## AuInSb (110) surface in F-43m, No. 216, 4.7 Å thick film
LDA results
remark: doubtful: it includes the strain energy of another functional's geometry
surface energy per unit area: 0.58 J/m2

## BaCeN2 (11-20) surface in P6_3/mmc, No. 194, 3.6 Å thick film
PBEsol results
surface energy per unit area: 0.56 J/m2